HSE06-D3(BJ)//r2SCAN+rVV10 gives the etch step (*GeH)(*Si)2SiH + HF(g) → (*GeH)(*Si)SiHF + *SiH (HF breaking the Si-Si back bond) on (2×1)-reconstructed Si$_{0.5}$Ge$_{0.5}$(100) surface with each dimer atom terminated by one hydrogen atom (silicon atom with starting bonds of 1.49 Å to hydrogen, 2.35 and 2.36 Å to silicon and 2.46 Å to germanium, losing the 2.36 Å bond, 1.22 nm² simulation cell) (remark: its k-points omit Γ, so the gap may be too wide; one random arrangement of the alloy) a calculated pre-reaction bandgap of the thin slab with surface states of 2.07 eV, a slab HOMO energy vs. vacuum before the reaction step of -5.27 eV, a slab LUMO energy vs. vacuum before the reaction step of -3.20 eV, a calculated E$_g$ of the thin slab at the TS, surface states included of 2.08 eV and a calculated electronic gap of the thin slab model with surface-bound products, counting surface states of 2.14 eV.
HISS + transition-state theory with a kT/h prefactor predicts that O vacancy near the amorphous SiO$_2$/amorphous InGaZnO$_4$ interface (model 2) (1.8 Å into the amorphous SiO2 from interface 1, total charge 0, reaction: Si-Si + HCl → Si-Cl + H-Si) (remark: one path at one site in one model; may include a change elsewhere in the stack; not checked against measurements) has an order of magnitude, log10(k/s⁻¹), of the forward rate with zero-point vibrational energy correction at 125 °C of 8.1, an order of magnitude, log10(k/s⁻¹), of the forward rate with zero-point vibrational energy correction at 400 °C of 10.3, a base-10 logarithm of the reverse rate constant (s⁻¹) including zero-point energy at 125 °C of -36.6 and a base-10 logarithm of the reverse rate constant (s⁻¹) including zero-point energy at 400 °C of -16.1.
HSE06 at r2SCAN's lattice predicts that the Ga–H complex (Ga$_\text{Al}$–H$_\text{i}$) in α-Al$_2$O$_3$ (charge +1, C1 symmetry, local vibrational mode: the 3rd highest of 3, a bend or wag of H across its bond to O) (remark: may lie within the host's longitudinal optical band) has an ω$_{harm}$ of 933 1/cm.
RPBE + harmonic transition-state theory on rescaled rev-vdW-DF2 geometries and vibrations predicts that S migration (outward) at RuAl(100) (Al termination) (1.4 S/nm², most stable site at 2.15–4.3 Å depth → most stable site at depth ≤ 2.15 Å) (remark: not checked against measurements; the saddle leads to a state with a displaced host atom) has a rate constant at 200 °C expressed as log₁₀(k/s⁻¹) of 5.7, a rate constant at 300 °C expressed as log₁₀(k/s⁻¹) of 7.0 and a rate constant at 400 °C expressed as log₁₀(k/s⁻¹) of 7.9.
DFT-LDA predicts that rutile-type TiO$_2$ with 1 Zr substituted for Ti per 8 formula units ((110) film coherently strained to SnO$_2$, space group Cm, axes of the ideal rutile cell with a ≤ b) (remark: not checked against measurements; functionals give different space groups; for one orientation of the dopants; the cell is polar, so this may be a frozen ferroelectric's response; undoped rutile TiO2 comes out much too soft; includes local shifts around the defects) has a P$_{ionic}$ from formal oxidation states of 27.0 μC cm⁻².
LAK ΔSCF on r2SCAN geometries predicts that a Ga atom (neighbours O at 1.82, 1.82, 1.83 and 1.90 Å; nearest metal In at 2.90 Å) in a-InGaZnO (In:Ga:Zn = 1:1:2) (quenched structure 4, no defects) (remark: not checked against measurements; a learned potential made the glass) has a XPS chemical shift ΔE$_b$ of the Ga 2p level relative to its mean in the defect-free film of -0.36 eV.
rev-vdW-DF2 gives the H-transfer step from adsorbed SiH$_2$CH$_3$ to the Ru(0001) surface, SiH$_2$CH$_3$* → SiHCH$_3$* + H* (remark: this method missed its lab check; a bond is so stretched that an adsorbate may be little more than its pieces) a transition-state energy relative to the adsorbed reactant of 0.15 eV.
r2SCAN+rVV10 predicts that HNEt2 adsorbed on Si(100)-(2×1), with one Cl on each dimer atom (associative (non-dissociative) adsorption at 0.85 nm⁻²) (remark: not checked against measurements) has a ΔE$_{ads}$ (negative means binding) of -0.36 eV.
rev-vdW-DF2 predicts that CH$_3$CH* on Al/Sc-terminated Al$_3$Sc(111) has a net adsorbate charge (Bader partitioning of the electron density) of -1.36 e, an adsorbate-induced work function change, one adsorbate per 1.16 nm² of -0.35 eV and an ω$_{max}$ of the adsorbate (harmonic) of 2986 1/cm.
ωB97M-V//ωB97X-D3(BJ) gives the gas-phase ion-pair formation e⁻ + Rh(allyl)(CO)3 → Rh(allyl)(CO)2⁻ + CO⁺ + e⁻ (remark: not checked against measurements) a thermochemical threshold E$_{th}$(0 K) of 14.24 eV.
binary-encounter-Bethe (BEB) theory on Hartree-Fock orbitals with an ωB97M-V threshold gives gaseous Al(nPr)Cl2 (name: dichloro(propyl)aluminium) (remark: not checked against measurements) an electron collisional ionisation rate coefficient in a Maxwellian plasma with kT_e = 2 eV of 2.4e-16 m³/s, an electron collisional ionisation rate coefficient in a Maxwellian plasma with kT_e = 3 eV of 2.5e-15 m³/s, an electron collisional ionisation rate coefficient in a Maxwellian plasma with kT_e = 5 eV of 1.9e-14 m³/s and an electron collisional ionisation rate coefficient in a Maxwellian plasma with kT_e = 10 eV of 1.1e-13 m³/s.
LAK on r2SCAN geometries gives a Zn atom (bonded to 4 O; to 5 O without the defect; 3.16 Å from the defect) at an O vacancy holding one H (charge +1; as H on metal; the missing O was bonded to 1 In and 2 Ga; nearest metals Ga at 1.9 Å, In at 2.0 Å, Ga at 2.9 Å, In at 3.1 Å and Zn at 3.3 Å) in amorphous In-Ga-Zn oxide (In:Ga:Zn = 1:2:1) (remark: such values missed their lab check; a learned potential made the glass; includes a lasting rearrangement of the glass) a ⁶⁷Zn quadrupole coupling constant (C_Q) of 35.5 MHz.
r2SCAN+rVV10 gives the reaction Mo(CO)6 → MoC6O6(NH2)* (in which the surface's Si-N bond parts, with what it took from the surface in brackets) at a full inhibitor layer of acetic acid (bound by AcOH + NH2* → C2H3O2* + NH3; 4.3 per nm²) on amorphous Si$_3$N$_4$ film surface with NH$_2$ and NH site densities of 4.3 and 4.3 nm⁻², respectively (1.16 nm² surface unit cell) (remark: not checked against measurements; its edge-sharing tetrahedra may be unusually reactive; one patch of a glass that a learned potential made; the slab has a lower form) an E$_{TS}$ − E(separated reactants) of 1.03 eV, an E$_a$ from the adsorbed state of 1.65 eV, a TS energy on the inhibited surface relative to that on the uninhibited surface, each at its best site of 0.03 eV and a reaction energy from the separated reactants to the adsorbed products of -0.62 eV.
r2SCAN-D4/SMD//B3LYP-D4 with 12 explicit outer waters gives the aqueous complexation reaction [Co(H$_2$O)$_6$]³⁺ + C$_2$H$_3$O$_2$⁻ = [Co(C$_2$H$_3$O$_2$)(H$_2$O)$_5$]²⁺ + H$_2$O (ligand, in any protonation state: acetate) (remark: the same calculation in ωB97M-V/SMD missed its lab check; the method's mean absolute error on like measurements is 1.9 log units) a base-10 logarithm of the binding constant K at 25 °C of 5.8.
ωB97M-V//ωB97X-D3(BJ) predicts that gaseous SiF3(hfac) (name: trifluoro(hexafluoroacetylacetonato)silane) has a weight of C-centered 2p orbitals in the relaxed anion's excess-electron orbital of 66 %, a weight of O-centered 2p orbitals in the relaxed anion's excess-electron orbital of 25 %, a weight of F-centered 2p orbitals in the relaxed anion's excess-electron orbital of 5 % and a √⟨r²⟩ of the excess-electron orbital at the anion's equilibrium structure of 1.9 angstrom.
a mean-field microkinetic model on RPBE//rev-vdW-DF2 (worse than guessing on published processes) predicts that thermally activated (plasma-free) ALD of CoSi on CoSi(100) exposing both Co and Si, half-cycles in the order Co(CH$_2$CHCH$_2$)(CO)$_3$, SiH$_4$ (doses: 10 Pa for 2 s then 100 Pa for 10 s, with 5 s purges) (remark: this model missed its lab check; growth from the precursor alone may be false; the model has no sink for the precursor's carbon, so any that stays limits growth; no growth of CoSi, with solid C favoured; that may be false, as this functional puts deposition too far uphill; not yet steady) has a net per-cycle Co growth at 100 °C of 0.0060 atoms/nm² and a net per-cycle Si growth at 100 °C of 0.012 atoms/nm².